Crystal & Symmetry & Functional & Remark & Result \\
\hline
ZrTiSi4 (zirconium titanium silicide) & C2/m & PET-MAD-S 1.6 (machine-learned potential) & - & volume 15.5 Å³/atom \\
PbTiTe3 (lead titanium telluride) & Amm2 & LDA & - & volume 30.9 Å³/atom \\
L12 PdFe3 & - & r2SCAN+rVV10 & doubtful: it includes the strain energy of another functional's geometry & formation energy 0.03 eV/atom \\
PdAu2In2Sb & P-4m2 & PET-MAD-S 1.6 (machine-learned potential) & - & volume 22.5 Å³/atom \\